Q: What does r2SCAN+U+rVV10 give for CsCuInCl6 [#5]?
A: The energy above the convex hull is 51 meV/atom and the volumetric mass density is 3.15 g cm⁻³.

Q: What does r2SCAN+rVV10 give for Cs3NbTe2S2 [#42]?
A: The energy above the convex hull is 47 meV/atom, the E_coh per atom is 3.78 eV per atom, the volumetric mass density is 3.98 g cm⁻³ and the formation energy per atom including spin-orbit coupling is -1.247 eV per atom.

Q: What does r2SCAN give for lead zirconate titanate 50/50 [#9]?
A: The energy above the convex hull is 31 meV/atom, the E_coh per atom is 5.92 eV per atom, the volumetric mass density is 7.89 g cm⁻³ and the formation energy per atom including spin-orbit coupling is -2.550 eV per atom.

Task: estimate the r2SCAN+rVV10 result for C15H19NO3S [#2].
Answer: energy above the convex hull 178 meV/atom, E_coh per atom 4.72 eV per atom and volumetric mass density 1.46 g cm⁻³